Calculated properties

FrPu₂Cl₇ in Cmmm was studied in r²SCAN+rVV10, where its hole effective mass along b equals 31 m_0.